According to one-shot HSE06 on r2SCAN+rVV10 orbitals and geometries, a substrate-free ZrO₂ film with a thickness of 2 cation layers, cut parallel to the (001) plane of the polar Pca21 crystal (polar axis ∥ c, double-sided H₂O adsorption at 2 per 27 Å² per face) (remark: not checked against measurements) has a bulk energy of the parent phase with respect to monoclinic P21/c bulk of 62.4 meV per cation.